Calculated properties

## PdSe (palladium(II) selenide) in No. 160
r²SCAN results
density of states within about 0.4 eV of the Fermi level: 0.466 states/eV per atom

## TiSnSe₂Te₂ in No. 10, neutral Sn(Ti) center, 24-atom cell, from the pure elements
LDA results
remark: doubtful: it includes the strain energy of another functional's geometry
formation energy: 2.1 eV